Computed values

HF-mediated Ga–N bond scission in the GaN model cluster GaCl2(H2O)-NH2 in water, with 3 extra explicit water molecules and 1 M etchant, route where the new group first attaches to the metal / ωB97M-V/SMD//B3LYP-D4 (remark: this method missed its lab check; includes the metal's uptake of water; the metal may hold too few waters) / electronic energy of the intermediate (bond intact, new non-water ligand on the metal) relative to separated reactants: -69.9 kJ/mol / electronic energy of TS2 (Ga-N bond cleavage and H transfer) relative to the separated reactants: -8.6 kJ/mol